wurtzite zinc(II) oxide, complex formed by an Ag dopant on a Zn site and a Li dopant on a Zn site, in its lowest form at each charge
functional: HSE06 hybrid DFT
remark: not checked against measurements
ε(0/-1) − E$_{VBM}$ at ΔV/V = -1.5% (hydrostatic): 0.677 eV
ε(0/-1) − E$_{VBM}$ at ΔV/V = +1.5% (hydrostatic): 0.712 eV
ε(0/-1) − E$_{VBM}$ at -2% biaxial (001) strain: 0.542 eV
Fermi level above E$_{V}$ at which the stable charge state changes between 0 and -1, for the lowest-energy defect orientation at -1% strain under uniaxial stress along [100]: 0.677 eV
Fermi level above E$_{V}$ at which the stable charge state changes between 0 and -1, for the lowest-energy defect orientation at +1% strain under uniaxial stress along [100]: 0.723 eV

cubic BAs in F-43m, Sb on B's site, in its lowest form at each charge
functional: HSE06 hybrid DFT
remark: not checked against measurements
ε(+2/+1) − E$_{VBM}$ at ΔV/V = -1.5% (hydrostatic): 0.989 eV
ε(+2/+1) − E$_{VBM}$ at ΔV/V = +1.5% (hydrostatic): 0.991 eV
defect level (+2/+1) above E$_{v}$ with -2% biaxial strain in the (001) plane, in the energetically preferred orientation: 0.858 eV
defect level (+2/+1) above E$_{v}$ with +2% biaxial strain in the (001) plane, in the energetically preferred orientation: 0.777 eV
Fermi level above E$_{V}$ at which the stable charge state changes between +2 and +1, for the lowest-energy defect orientation at -1% strain under uniaxial stress along [110]: 0.904 eV
Fermi level above E$_{V}$ at which the stable charge state changes between +2 and +1, for the lowest-energy defect orientation at +1% strain under uniaxial stress along [110]: 0.916 eV